Compound & Symmetry & System & Method & Remark & E$_{form}$ [eV] \\
\hline
InGaB2N4 & I-4 & neutral In-on-B antisite (site 2 of 2), 32-atom cell, from the pure elements & WC & doubtful: it includes the strain energy of another functional's geometry & 6.23 \\
Ge$_{2}$Sb$_{4}$SeTe$_{7}$ & No. 1 & $\mathrm{Va_{Te}}^{×}$ (site 5 of 7), 28-site supercell, all Δμ = 0 relative to the elemental phases & r2SCAN+rVV10 & - & 1.50 \\
body-centered tetragonal ZnO & - & $\mathrm{Va_{O}}^{×}$, Zn-rich environment, 32 atoms per supercell & DFT (PBEsol) & doubtful: it includes the strain energy of another functional's geometry & 1.16 \\
stishovite (SiO$_{2}$) & - & $\mathrm{Va_{Si}}^{×}$, Si-rich environment, 24 atoms per supercell & WC & doubtful: it includes the strain energy of another functional's geometry & 14.11 \\